Within LAK with a full core hole on r²SCAN geometries, an O atom (neighbours Zn at 1.95 Å (which has 4 O), Ga at 1.97 Å (4 O), Zn at 2.02 Å (4 O), Zn at 2.18 Å (5 O)) in amorphous InGaZnO4 (cooled at 3 K/ps) (defect-free, quenched sample 2, 1 eV broadening, energy scale calibrated to ZnO's measured peak) (remark: such values missed their lab check; a learned potential made the glass) is found to have an onset of the O K-edge absorption (where the cross-section reaches 0.25 Mb) of 532.05 eV, a centroid of the O K-edge absorption (over 528 to 548 eV) of 538.22 eV, a peak energy of the O K-edge absorption (1st of 3 peaks) of 534.8 eV, a peak energy of the O K-edge absorption (2nd of 3 peaks) of 537.7 eV and a peak energy of the O K-edge absorption (3rd of 3 peaks) of 545.3 eV.

Within r²SCAN+rVV10, the reaction C2H2(g) → C2H2* (addition to dangling bonds; one C atom bonds to each site) at the two atoms of one dimer (bare Ge and bare Ge) on otherwise chlorine-covered silicon (001)-(2×1) surface (slab model with a 2.36 nm² lateral cell) (remark: this method missed its lab check on barriers) is found to have an activation barrier (from the adsorbed state) of 0.21 eV, a transition-state energy (relative to the separated reactants) of -0.55 eV and a reverse barrier of 1.75 eV.

A Si atom (bonded to 3 Si at 2.35 to 2.51 Å; 1.9 Å from the defect's centre; 5.8 Å into the Si from the interface) at a Si vacancy (charge 0; 5.1 Å into the Si from the interface) in a stack of Si4O5N2 on (001) silicon was studied in HSE06 ΔSCF (remark: atoms' shifts narrowly missed their lab check; one small model of the interface; the frozen core made Si's shifts 12% too large in test molecules), where its core-level Si 2p binding-energy shift (relative to the same atom without the defect) equals 0.36 eV.

Within ωB97M-V//r²SCAN+rVV10, the reaction O-H* + Ru(tmm)(CO)3 → O-Ru(CO)3(tmm·H)* (Ru(tmm)(CO)3 = tricarbonyl(trimethylenemethane)ruthenium) at a full inhibitor layer of 3-hexyne (bound by hexyne + H* → C6H11*; 3.0 per nm²) on hydroxylated m-ZrO2(-111) with 4.5 bridging OH/nm² (1.33 nm² of surface per supercell) (remark: not checked against measurements; a higher saddle may lie on the way) is found to have a transition-state energy (relative to the separated reactants) of 3.35 eV, an activation barrier (from the adsorbed state) of 3.87 eV and a shift of the transition-state energy by the inhibitor (inhibited less uninhibited surface, each at its best site) of 2.90 eV.

Within transition-state theory on r²SCAN+rVV10, the reaction Hf(NMe2)4 → Hf(NMe2)3* + NMe2* (Hf(NMe2)4 = tetrakis(dimethylamido)hafnium) at a full inhibitor layer of 3-hexyne (bound by hexyne → C6H9* + ½ H2; 3.4 per nm²), less one molecule per cell, on clean Co(0001) (surface cell area 1.47 nm², p = 10 Pa) (remark: not checked against measurements; from a constrained structure, not a true saddle; with estimated vibrations) is found to have a log10 of the prefactor of the reaction from the adsorbed state in s⁻¹ (250 °C) of 9.9 and a log10 of the rate constant of the reaction from the adsorbed state in s⁻¹ (250 °C) of -10.8.

the asymmetric 105° grain boundary (3 -1 -4)/(-1 -5 4) in C54 TiSi2 (with a the shortest axis and c the longest) was studied in PBEsol + Landauer transport (remark: the same calculation in r2SCAN missed its lab check on pure metals' clean boundaries), where its specific resistance equals 2.43 fΩ m², its mean electron reflection probability (incident from the (3 -1 -4) grain) equals 60.6 %, its mean electron reflection probability (incident from the (-1 -5 4) grain) equals 60.0 % and its Landauer conductance per area equals 0.2483 ×10¹⁵ S/m².

Within ωB97M-V//ωB97X-D3(BJ), gaseous CF3CFI (remark: not checked against measurements) is found to have an adiabatic ionization energy of 8.57 eV.

A neutral Te atom on Si's site in H-terminated Si(001)-(2×1) (slab model with a 2.36 nm² lateral cell) was studied in rev-vdW-DF2//r²SCAN+rVV10 (remark: r2SCAN+rVV10 missed its lab check), where its segregation energy from the ninth atomic layer to the top atomic layer (negative if favourable) equals -0.77 eV, its segregation energy from the ninth atomic layer to the second atomic layer (negative if favourable) equals -0.37 eV, its segregation energy from the ninth atomic layer to the third atomic layer (between the dimer rows) (negative if favourable) equals -0.04 eV, its segregation energy from the ninth atomic layer to the fourth atomic layer (between the dimer rows) (negative if favourable) equals -0.10 eV, its segregation energy from the ninth atomic layer to the fourth atomic layer (under a dimer row) (negative if favourable) equals 0.20 eV and its segregation energy from the ninth atomic layer to the sixth atomic layer (negative if favourable) equals 0.01 eV.

the gas-phase reaction HfF4 + H2S → HfF3(SH) + HF was studied in ωB97M(2)//PBE0-D3(BJ) (remark: not checked against measurements; the saddle lies below the separated products; the barrier from the reactants' complex may be much higher), where its activation enthalpy at 298 K (one step, from separated reactants) equals 52.1 kJ/mol.

Bis(tert-butylimido)bis(dimethylamido)molybdenum adsorbed on a full inhibitor layer of butylphosphonic acid (bound by BuPO3H2 → PC4H10O3* + ½ H2; 5.6 per nm²) on clean TiN(100) surface (1.78 nm² of surface per supercell) was studied in transition-state theory on optB88-vdW//r²SCAN+rVV10 (remark: not checked against measurements; its electronic state is in doubt; with estimated vibrations), where its log10 of the rate constant of molecular desorption in s⁻¹ (150 °C) equals 11.3 and its log10 of the rate constant of molecular desorption in s⁻¹ (250 °C) equals 12.9.

CH3CH(CH3)OH(ad) → CH3CH(CH3)O(ad) + H(ad) on EtCp/Ru(0001) (EtCp precoverage 1.9 × 10¹⁴ cm⁻²) (slab area 1.59 × 10⁻¹⁴ cm² per cell) was studied in rev-vdW-DF2 (remark: this method missed its lab check on clean surfaces' barriers; any barrier to entering the layer is left out), where its energy of the transition state relative to the gas-phase reactant equals -0.29 eV.

Within r²SCAN+rVV10, a free-standing (001) slab of antipolar orthorhombic (Pbca) HfO2 with 8 cation layers (bare slab, Miller indices for a 10.0 × 5.2 × 5.0 Å cell) (remark: not checked against measurements) is found to have a mean bond length of O bound to 2 cations (at the surface) of 1.97 Å, a mean Bader charge of O bound to 2 cations (at the surface) of -1.22 e, a mean bond length of O bound to 3 cations (at the surface) of 2.11 Å, a mean Bader charge of O bound to 3 cations (at the surface) of -1.30 e, a mean bond length of O bound to 4 cations (at the surface) of 2.18 Å and a mean Bader charge of O bound to 4 cations (at the surface) of -1.33 e.

silicon-doped wurtzite AlN (12.5% of the cation sites) with 4.17% compensating cation vacancies (σ = 0, Al40Si6N48 SQS (one configuration), lowest path found for P reversal of 48 f.u., no constraint on the path) was studied in DFT-LDA (remark: not checked against measurements), where its switching barrier equals 83.0 meV per formula unit.

the bond-breaking step that turns adsorbed PF3 into adsorbed PF2 plus fluorine adatom on Al/Co-terminated CoAl(110) was studied in r²SCAN+rVV10//rev-vdW-DF2 (remark: not checked against measurements; the slab's lower magnetic state isn't used), where its reaction energy (each species adsorbed separately) equals -0.46 eV.

diamond-cubic Si (Fd-3m) with 3.12% of its atoms replaced by Al (1.5×10²¹ cm⁻³) (periodic dopants in charge state q = 0, undoped lattice parameters from r2SCAN, w/o SOC) was studied in LAK on r²SCAN geometries (remark: not checked against measurements), where its band velocity relative to the undoped band's (corrected for the array's band folding, at the Fermi surface) equals 0.98, its spectral weight kept by the unfolded band (at the Fermi surface) equals 76 %, its share of the band on Al (at the Fermi surface) equals 7.2 % and its share of the band on the replaced atom before doping (at the Fermi surface) equals 3.1 %.

The point defect As_i in diamond cubic elemental silicon [Fd-3m] (spin-polarized, total moment 0 μB at charge state +1 and 1 μB at charge state 0) was studied in HSE (remark: such values missed their lab check), where its relaxation energy (charge +1, from the geometry of charge 0) equals 0.30 eV and its relaxation energy (charge 0, from the geometry of charge +1) equals 0.31 eV.

Within HISS, O vacancy decorated with 2 H atoms near the amorphous Al2O3/amorphous InGaZn4O7 interface (in the amorphous Al2O3, 5.2 Å away from interface 1) (remark: one site in one model; a nearby site is lower; a lower state of another sort isn't counted; includes a wider rearrangement of the stack; a lower structure may be missing; the passivant doesn't stay bonded at the defect; an unsure charge correction; not checked against measurements) is found to have a passivation reaction energy (negative if exothermic) exchanging atoms with H2 molecules (Fermi level at mid-gap of amorphous InGaZn4O7) of -2.63 eV.

Within transition-state theory on HSE06-D3(BJ)//r²SCAN+rVV10, the etch step (*CH2)2(*O)SiF + HF(g) → (*CH2)(*O)SiF2 + *CH3 (HF breaking the Si-C back bond; CH2 in place of two of the site's O neighbours) on silanol-terminated alpha-cristobalite SiO2 (101) surface, 4.9 OH nm⁻², all single silanols (periodic surface cell, 1.63 nm² in area) (remark: r2SCAN+rVV10 missed its lab check on barriers) is found to have a log10 of the rate of crossing the barrier in s⁻¹ (from the gas at 1 Torr, per free site, 25 °C) of -25.2, a log10 of the rate of crossing the barrier in s⁻¹ (from the gas at 1 Torr, per free site, 250 °C) of -13.3, a log10 of the rate of crossing the barrier in s⁻¹ (from the gas at 1 Torr, per free site, 600 °C) of -7.0, a log10 of the rate constant of crossing the barrier in s⁻¹ (from the adsorbed state, 25 °C) of -25.1, a log10 of the rate constant of crossing the barrier in s⁻¹ (from the adsorbed state, 250 °C) of -9.1 and a log10 of the rate constant of crossing the barrier in s⁻¹ (from the adsorbed state, 600 °C) of -0.6.

butanal adsorbed on 4H-SiC(0001), with one OH on each top Si atom (molecular adsorption, coverage 1.02 nm⁻²) was studied in HSE06-D3//r²SCAN+rVV10 (remark: not checked against measurements; an idealized termination), where its adsorption energy (negative if bound) equals -0.46 eV.

a-In-Ga-Zn-O (In:Ga:Zn = 2:1:2) containing an O_i defect (at a site where it rests at charge 0 as a peroxide ion, with O bonded to Ga at 1.88 Å, Zn at 2.01 Å, and O bonded to In at 2.12 Å, Zn at 2.16 Å, In at 2.50 Å, Fermi level at the conduction band minimum, against ½O2) was studied in HSE06 (relaxed in HSE06) (remark: a learned potential made the glass; not checked against measurements, and a related check on crystals missed; one site in one model), where its formation energy (charge 0) equals 0.99 eV, its formation energy (charge -1) equals 0.56 eV and its formation energy (charge -2) equals -0.70 eV.

Within r²SCAN, Pca2₁ Hf0.5Zr0.5O2 with 6.25% Zn on cation sites, compensated by vacancies on 3.12% of O sites (fully relaxed (zero stress), one Hf15Zr15Zn2O62 SQS realization, single ferroelectric domain, Voigt axes 1 ∥ long lattice vector and 3 ∥ P counted from fluorite) (remark: not checked against measurements) is found to have an elastic constant C11 of 332 GPa, an elastic constant C22 of 374 GPa, an elastic constant C33 of 388 GPa, an elastic constant C23 of 128 GPa, an elastic constant C13 of 103 GPa and an elastic constant C12 of 131 GPa.

Within PBE0-D3(BJ)//ωB97X-D3(BJ), the gas-phase dissociative ionization e⁻ + Si(nPr)F3 → Si(nPr)F2 + F⁺ + 2 e⁻ (remark: not checked against measurements) is found to have a thermochemical threshold energy at 0 K of 24.21 eV.

a single F adatom on graphene was studied in GGA-PBEsol (remark: the same calculation in r2SCAN+rVV10 missed its lab check on barriers), where its hopping diffusion barrier in the easiest direction equals 0.403 eV.

Within HSE, LaCuGe2 [Cmcm] (r2SCAN-relaxed structure, c < a < b) is found to have a ballistic conductance per area (across the (001) plane) of 0.321 ×10¹⁵ S/m², a ballistic conductance per area (across the (100) plane) of 0.339 ×10¹⁵ S/m², a ballistic conductance per area (across the (010) plane) of 0.196 ×10¹⁵ S/m², a ballistic conductance per area (across the (110) plane) of 0.335 ×10¹⁵ S/m², a ballistic conductance per area (across the (101) plane) of 0.304 ×10¹⁵ S/m² and a ballistic conductance per area (across the (011) plane) of 0.318 ×10¹⁵ S/m².